crystal  space group  method  result
Al5 As3 In1 P2 Sb1  P1, no. 1  r²SCAN  average bond length from In to its 4 closest atoms 2.619 angstrom
Al2 As4 Ga1 In2 P1  Cm, no. 8  PBE  average bond length from In to its 4 closest atoms 2.639 angstrom; average bond length from Ga to its 4 closest atoms 2.475 angstrom
Al1 Ga2 In1 Sb4  Cm, no. 8  PBEsol  average bond length from In to its 4 closest atoms 2.789 angstrom; average bond length from Al to its 4 closest atoms 2.673 angstrom
In3AlN4  Pm  PBEsol  average bond length from In to its 4 closest atoms 2.144 angstrom
Al2 As2 Ga1 In1 Sb2  Pm, no. 6  PBE  average bond length from In to its 4 closest atoms 2.734 angstrom; average bond length from Ga to its 4 closest atoms 2.633 angstrom
AlIn2Ga3As6  Cm  PBEsol  average bond length from In to its 4 closest atoms 2.600 angstrom; average bond length from Al to its 4 closest atoms 2.446 angstrom
Al1 As3 Ga1 In1  Pm, no. 6  r²SCAN  average bond length from In to its 4 closest atoms 2.610 angstrom; average bond length from Ga to its 4 closest atoms 2.477 angstrom
In2PAs  Cm  PBE  average bond length from In to its 4 closest atoms 2.624 angstrom
Al5 As5 In1 P1  Cm, no. 8  PBE  average bond length from In to its 4 closest atoms 2.621 angstrom; average bond length from Al to its 4 closest atoms 2.472 angstrom
Al3 As2 Ga1 In1 P3  Pm, no. 6  PBEsol  average bond length from In to its 4 closest atoms 2.539 angstrom; average bond length from Al to its 4 closest atoms 2.411 angstrom
Al3 In1 S8 Sr2  Pm, no. 6  PBE  average bond length from In to its 4 closest atoms 2.486 angstrom; average bond length from Al to its 4 closest atoms 2.287 angstrom
As1 In3 P2  Cc, no. 9  r²SCAN  average bond length from In to its 4 closest atoms 2.587 angstrom
Al2In2PAs3  Pm  PBEsol  average bond length from In to its 4 closest atoms 2.599 angstrom; average bond length from Al to its 4 closest atoms 2.445 angstrom
Al2 Ga2 In1 N6 Y1  P1, no. 1  PBEsol  average bond length from In to its 4 closest atoms 2.180 angstrom
Al4 Ga2 In1 P8 Sc1  Pm, no. 6  r²SCAN  average bond length from In to its 4 closest atoms 2.530 angstrom; average bond length from Sc to its 4 closest atoms 2.553 angstrom
Al1 Ga3 In4 N8  Pm, no. 6  PBE  average bond length from In to its 4 closest atoms 2.152 angstrom
Al2 As2 B1 In1 Sb2  Amm2, no. 38  r²SCAN  average bond length from In to its 4 closest atoms 2.666 angstrom
Al1 In3 O6  Cm, no. 8  PBE  average bond length from In to its 4 closest atoms 2.112 angstrom
Al5 As3 In1 P3  Cm, no. 8  r²SCAN  average bond length from In to its 4 closest atoms 2.534 angstrom; average bond length from Al to its 4 closest atoms 2.427 angstrom
InAlAsSb  Pm  PBE  average bond length from In to its 4 closest atoms 2.757 angstrom
Al6 B1 Ga4 In1 Sb12  Cm, no. 8  PBEsol  average bond length from In to its 4 closest atoms 2.784 angstrom; average bond length from B to its 4 closest atoms 2.334 angstrom
In6SbAs4P  Cm  PBEsol  average bond length from In to its 4 closest atoms 2.653 angstrom
As3 Ga4 In2 P3  Cm, no. 8  PBEsol  average bond length from In to its 4 closest atoms 2.558 angstrom; average bond length from Ga to its 4 closest atoms 2.421 angstrom
Al3 B3 In2 N8  Pm, no. 6  PBEsol  average bond length from In to its 4 closest atoms 2.102 angstrom